Computed values

| Compound | System | Theory | Remark | F 1s ΔBE (initial state, defective minus perfect crystal, 2-atom average at 4.3 Å from the defect center) [eV] | Ca 2p ΔBE (initial state, defective minus perfect crystal, 2-atom average at 5.0 Å from the defect center) [eV] |
|---|---|---|---|---|---|
| fluorite CaF₂ | V(Ca)-Y(Ca), net charge -1 e | DFT (r2SCAN) | such values missed their lab check, which had only other elements | -1.26 | -0.67 |